Task: estimate the HSE06 on r²SCAN geometries result for an O atom (bonded to 2 Ga and 1 Zn; 3.13 Å from the defect) at an O vacancy holding one H (charge +1; as H on metal; the missing O was bonded to 1 Ga and 2 Zn; nearest metals Zn at 1.8 Å, Zn at 2.6 Å, Ga at 3.5 Å, Zn at 3.6 Å and Zn at 3.6 Å) in a-InGaZnO4 (remark: such values missed their lab check; a learned potential made the glass; includes a lasting rearrangement of the glass; the sign means little, as η is near 1).
Answer: ¹⁷O C_Q 4.44 MHz

Q: What does LAK on r²SCAN geometries give for an O atom (bonded to 3 In; to 4 In without the defect; 3.33 Å from the defect) at an O vacancy (charge 0; the missing O was bonded to 3 In and 1 Ga; nearest metals In at 1.3 Å, Ga at 2.0 Å, In at 2.4 Å, In at 2.5 Å and Zn at 3.1 Å) in amorphous 1:2:1 indium-gallium-zinc oxide (remark: such values missed their lab check; a learned potential made the glass)?
A: The ¹⁷O C_Q is 4.34 MHz.